DFT results

## amorphous form of InGaZnO4, O atom (bonded to 1 In and 2 Ga; 3.37 Å from the defect) at interstitial H (charge +1; as a hydroxyl; nearest metals Ga at 2.3 Å, Zn at 2.5 Å, Zn at 2.5 Å, In at 2.6 Å and Zn at 2.7 Å)
HSE06 on r2SCAN geometries results
remark: such values missed their lab check; a learned potential made the glass
¹⁷O quadrupolar coupling constant C_Q: 5.65 MHz